α-cristobalite SiO2(101) with 4.9 single silanols per nm², band of the Si-O stretch of O bonded to Hf and Si (mixed with the Hf-O stretch of O bonded to Hf and Si; one mode per cell) at the reacting site before the step O-HfCl3* + H2O → O-HfCl2(OH)* + HCl (earlier: HfCl4 binds at O-H and loses Cl as HCl), 1.6 nm² cell
functional: PBEsol
remark: not checked against measurements; rough, from few k-points
per-cell infrared absorption intensity summed over x and y in the surface plane: 270 km/mol